Computed values

## the reaction HI* + Cl* → HCl* + I* on Ru(0001) precovered with 5.9 Cl per nm², 1.02 nm² cell
harmonic transition-state theory on rev-vdW-DF2 results
remark: this method missed its lab check on clean surfaces' barriers; the barrier may be too low, as DFT didn't follow the whole path; DFT didn't follow the whole path
log10 of the forward rate constant in site⁻¹ s⁻¹ at 200 °C and unit coverages: 5.8
log10 of the forward rate constant in site⁻¹ s⁻¹ at 300 °C and unit coverages: 6.9
log10 of the forward rate constant in site⁻¹ s⁻¹ at 400 °C and unit coverages: 7.7
lg(k_rev/s⁻¹) at 300 °C, site-normalised, unit coverages: 3.0

## Rh(c-CCH₂CH₂CHCHCH₂CH₂CH)* → Rh* + c-CCH₂CH₂CHCHCH₂CH₂CH* on Rh(100)
harmonic transition-state theory on r2SCAN+rVV10//rev-vdW-DF2 results
remark: the same calculation in rev-vdW-DF2 missed its lab check on barriers
log10 of the forward rate coefficient in s⁻¹ at 200 °C: 1.8
log10 of the forward rate coefficient in s⁻¹ at 300 °C: 3.9
log10 of the forward rate coefficient in s⁻¹ at 400 °C: 5.3
lg(k_rev/s⁻¹) at 300 °C, site-normalised, unit coverages: 4.4

## the reaction AlCl3* → AlCl2* + Cl* on Al-terminated θ-CuAl2(001) precovered with 2.2 dmap per nm², 1.83 nm² cell, dmap: 1-dimethylamino-2-propoxide
harmonic transition-state theory on rev-vdW-DF2 results
remark: this method missed its lab check on clean surfaces' barriers; the surface itself rearranges; the layer rearranges into a higher form than its reference, and a lower one may exist; may be too fast, as any rise to the separated fragments isn't counted
log10 of the forward rate coefficient in s⁻¹ at 200 °C: 6.7
log10 of the forward rate coefficient in s⁻¹ at 300 °C: 7.7
log10 of the forward rate coefficient in s⁻¹ at 400 °C: 8.4

## scission of SiH₃CH₃* into CH₃* and SiH₃* on Si-terminated MoSi₂ (112) in its tetragonal form, precovered with 8.1 Cl atoms per nm², cell cross-section 1.24 nm^2
harmonic transition-state theory on optB88-vdW//rev-vdW-DF2 results
remark: the same calculation in rev-vdW-DF2 missed its lab check on clean surfaces' barriers; the surface itself rearranges; the layer has a lower arrangement that the search missed; the layer rearranges into a higher form than its reference, and a lower one may exist; may include a further rebuilding of the surface
log10 of the forward rate coefficient in s⁻¹ at 200 °C: -17.6
log10 of the forward rate coefficient in s⁻¹ at 300 °C: -12.6
log10 of the forward rate coefficient in s⁻¹ at 400 °C: -9.1

## the reaction HCHO* → CH2* + O* on Mo(110) precovered with 1.1 PhMe per nm², 1.75 nm² cell
harmonic transition-state theory on rev-vdW-DF2 results
remark: this method missed its lab check on clean surfaces' barriers
log10 of the forward rate coefficient in s⁻¹ at 200 °C: 9.3
log10 of the forward rate coefficient in s⁻¹ at 300 °C: 10.0
log10 of the forward rate coefficient in s⁻¹ at 400 °C: 10.5
lg(k_rev/s⁻¹) at 300 °C, site-normalised, unit coverages: -4.5

## reaction Si2Cl6* → 2 SiCl3* on Si-terminated PtSi(011) (axes b < a < c) precovered with 15.8 Si per nm², cell cross-section 1.58 nm^2
harmonic transition-state theory on optB88-vdW//rev-vdW-DF2 results
remark: the same calculation in rev-vdW-DF2 missed its lab check on clean surfaces' barriers; the search may have missed a lower arrangement of the layer; DFT didn't follow the whole path; may be too fast, as any rise to the separated fragments isn't counted
log10 of the forward rate coefficient in s⁻¹ at 200 °C: 5.6
log10 of the forward rate coefficient in s⁻¹ at 300 °C: 6.8
log10 of the forward rate coefficient in s⁻¹ at 400 °C: 7.6
log10 of the reactive sticking coefficient at 300 °C: -4.0

## the reaction AlH2(N(CH3)2)* → AlH2* + N(CH3)2* on Al-terminated NiAl(100)
harmonic transition-state theory on optB88-vdW//rev-vdW-DF2 results
remark: the same calculation in rev-vdW-DF2 missed its lab check on barriers
log10 of the forward rate coefficient in s⁻¹ at 200 °C: 4.7
log10 of the forward rate coefficient in s⁻¹ at 300 °C: 6.3
log10 of the forward rate coefficient in s⁻¹ at 400 °C: 7.4
lg(k_rev/s⁻¹) at 300 °C, site-normalised, unit coverages: 5.5
log10 of the reactive sticking coefficient at 300 °C: 0.0

## the reaction RuCl2(CO)3* → RuCl2(CO)2* + CO* on Al/Ru-terminated RuAl(110)
harmonic transition-state theory on optB88-vdW//rev-vdW-DF2 results
remark: the same calculation in rev-vdW-DF2 missed its lab check on barriers; the barrier may be too low, as DFT didn't follow the whole path; it probably has a faster way to split
log10 of the forward rate coefficient in s⁻¹ at 200 °C: 10.0
log10 of the forward rate coefficient in s⁻¹ at 300 °C: 10.6
log10 of the forward rate coefficient in s⁻¹ at 400 °C: 10.9
lg(k_rev/s⁻¹) at 300 °C, site-normalised, unit coverages: 3.7
log10 of the reactive sticking coefficient at 300 °C: 0.0

## Ir(CH₂CHCH₂)₃* + O* → Ir(CH₂CHCH₂)₂* + CH₂CH(CH₂)O* over Ir(111) at an O precoverage of 5.0 per nm², cell cross-section 1.61 nm^2
harmonic transition-state theory on rev-vdW-DF2 results
remark: this method missed its lab check on clean surfaces' barriers; a lower path may have been missed; only an estimate, as no saddle converged; may be too fast, as any rise to the separated fragments isn't counted
log10 of the forward rate constant in site⁻¹ s⁻¹ at 200 °C and unit coverages: 3.0
log10 of the forward rate constant in site⁻¹ s⁻¹ at 300 °C and unit coverages: 4.6
log10 of the forward rate constant in site⁻¹ s⁻¹ at 400 °C and unit coverages: 5.7

## the reaction Ni(CH2CHCH2)(Cp)* → Ni(CH2CHCH)(Cp)* + H* on Si-terminated NiSi2(111) precovered with 5.2 I per nm², 1.15 nm² cell
harmonic transition-state theory on RPBE//rev-vdW-DF2 results
remark: the barrier may be too high, as the path starts above the reactants' lowest state; the barrier may be too low, as DFT didn't follow the whole path; may be too fast, as any rise to the separated fragments isn't counted; the reactant is unbound in this method, so this means little
log10 of the forward rate coefficient in s⁻¹ at 200 °C: -1.8
log10 of the forward rate coefficient in s⁻¹ at 300 °C: 0.7
log10 of the forward rate coefficient in s⁻¹ at 400 °C: 2.5

## reaction CH3CH(CH3)CH3* → CH3CH(CH2)CH3* + H* on Al-terminated γ-TiAl(110) precovered with 4.4 Al(CH3) per nm², cell cross-section 1.37 nm^2
harmonic transition-state theory on optB88-vdW//rev-vdW-DF2 results
remark: the same calculation in rev-vdW-DF2 missed its lab check on clean surfaces' barriers
log10 of the forward rate coefficient in s⁻¹ at 200 °C: -5.6
log10 of the forward rate coefficient in s⁻¹ at 300 °C: -2.5
log10 of the forward rate coefficient in s⁻¹ at 400 °C: -0.4
lg(k_rev/s⁻¹) at 300 °C, site-normalised, unit coverages: 5.2
log10 of the reactive sticking coefficient at 300 °C, neglecting site blocking by the layer: -14.2

## WO₂Cl₂* dissociation to WOCl₂* + O* on the (112) face of Si-terminated tetragonal WSi₂ carrying 4.0 N(CH₃)₂ per nm², cell cross-section 1.24 nm^2
harmonic transition-state theory on optB88-vdW//rev-vdW-DF2 results
remark: the same calculation in rev-vdW-DF2 missed its lab check on clean surfaces' barriers; the surface itself rearranges; the layer rearranges into a higher form than its reference, and a lower one may exist; may be too fast, as any rise to the separated fragments isn't counted
log10 of the forward rate coefficient in s⁻¹ at 200 °C: 3.8
log10 of the forward rate coefficient in s⁻¹ at 300 °C: 5.4
log10 of the forward rate coefficient in s⁻¹ at 400 °C: 6.5